First-principles data

According to GGA-PBEsol, CaScZn4 (Pmmm, No. 47) (+1% (001) biaxial strain) (remark: without LO-TO splitting) has a maximum zone-center phonon frequency (no LO-TO splitting) of 228 cm⁻¹. According to GGA-PBEsol, Mg4ZnS3Se2 (R3m) has a mh* (harmonic average over directions) of 0.432 m_e, an arithmetic mean of the Voigt and Reuss shear moduli of 18.69 GPa, an aggregate Young's modulus Y (VRH) of 50.49 GPa, an elastic stiffness constant C11 of 88.57 GPa and an elastic stiffness constant C12 of 43.54 GPa. At the r2SCAN+SOC level, AlIn2Ir3 (P4/mmm, No. 123) (+3.6% (001) biaxial strain) shows a calculated electronic band gap of 0.0 eV. At the r²SCAN level, HfIn4Ta (P4/mmm, No. 123) (-2% (001) biaxial strain) shows an a of 4.194 Å, a unit cell dimension c of 7.379 Å, a ρ_calc of 10.48 g/cm3, an average nearest-neighbor distance ⟨dNN⟩ of 2.902 Å, a minimum distance from Ta to its nearest neighbors of 2.965 Å and a longest Ta–neighbour distance in the first coordination sphere of 3.079 Å. At the MACE-MPA-0 (machine-learned potential) level, As4CdLi4Mg2Zn (I-42m, No. 121) shows a mean atomic volume of 20 Å³ per atom. At the GFN1-xTB (tight binding) level, elemental silicon-III (-1.6% (001) biaxial strain) shows an elastic strain energy of 4.986 meV/atom and an average in-plane stress (σxx + σyy)/2 (tensile > 0) of -2.603 GPa. At the r²SCAN level, Hf8Ir2AgAu (I4/mmm) shows a mean atomic volume of 20 Å³ per atom. At the AM05 level, LaCu2InO4 (P-3m1) (-1.5% biaxial strain in the (0001) plane) shows an elastic strain energy of 3.723 meV/atom and an average in-plane stress (σxx + σyy)/2 (tensile > 0) of -2.309 GPa.